Simulation summary

HSE03 predicts that I(Te) in a sheet of InTe (dopant: I, 12.5%) has a calculated widest DOS gap near the Fermi level E_F of 1.489 eV and a calculated highest occupied to lowest unoccupied eigenvalue gap of 0.000 eV.

PBE+D3(BJ) predicts that a 2D slab of ordered Sb2Se1.5Te1.5 (space group C2/m) (layer number N = 1) has a m_e* of 0.11 m_0.

GGA-PBEsol predicts that Ru2CoNiAl4 (space group R-3m) has an electronic DOS in a window of about ±0.4 eV centered on the Fermi energy of 0.241 states/eV per atom.

MACE-MPA-0 (machine-learned potential) gives GeO2 (space group I4/mmm) a formation energy of -1.68 eV/atom. Experiment gives GeO2 (phase not stated) a formation enthalpy of -580 kJ/mol (298 K).

r²SCAN gives PtNiSi2 (space group P4mm) an electronic DOS in a window of about ±0.4 eV centered on the Fermi energy of 0.261 states/eV per atom.

r²SCAN predicts that a (10-10) slab of wurtzite MgTe (4.0 Å thick film) has a nearest-neighbor distance averaged over all atoms of 2.715 Å, a vertical distance between the film's topmost and bottommost nuclei of 1.907 Å and a shortest interatomic distance d_min of 2.715 Å.

LAK gives Ge(Al) in C15 CaAl2 (substituted fraction x = 1/16) an electronic DOS in a window of about ±0.4 eV centered on the Fermi energy of 0.435 states/eV per atom.

rev-vdW-DF2 predicts that neutral Pt(Se) (next to 2 Pd and 1 Se) in PtPdSe2S2 (space group P-1) (24-atom supercell, referenced to the pure elements) has an E_f of 1.49 eV.

GGA-PBEsol gives neutral V(N) (site 2 of 3) in ordered Sc0.8In0.2N (space group R-3m) (30-atom simulation cell) a mean radial shift ⟨Δr⟩ of the defect's first neighbours (negative if inward) of 0.047 Å and a largest displacement magnitude among host-lattice atoms of 0.118 Å.

GGA-PBEsol predicts that a 2D slab of InGa2Se3 (remark: doubtful) has an electron affinity of 4.07 eV.

WC predicts that neutral V(N) (next to 4 Al) in ordered In0.2Ga0.4Al0.4N (space group Cm) (30-atom supercell, referenced to the pure elements) (remark: doubtful: it includes the strain energy of another functional's geometry) has an E_f of 5.18 eV.

vdW-DF-C09 predicts that L11 NiCu (remark: doubtful) has an electronic DOS in a window of about ±0.2 eV centered on the Fermi energy of 0.859 states/eV per atom.